- Al4Au3SnY2 [#21], Zn on the Al site (site 1 of 3), 1 out of 12: BEEF-vdW D(E) averaged from about 0.4 eV below to about 0.4 eV above E_F 0.348 states/eV per atom
- Al8ScV4 [#139], Si on the Al site (10-fold site), 1 out of 16: DFT-LDA D(E) averaged from about 0.4 eV below to about 0.4 eV above E_F 0.685 states/eV per atom
- SSc4Se3 [#65], neutral missing Se atom (site 1 of 2), periodic cell with 32 atoms: r²SCAN+SOC D(E) averaged from about 0.4 eV below to about 0.4 eV above E_F 0.511 states/eV per atom
- CoSnY [#62]: DFT (PBEsol) D(E) averaged from about 0.4 eV below to about 0.4 eV above E_F 0.767 states/eV per atom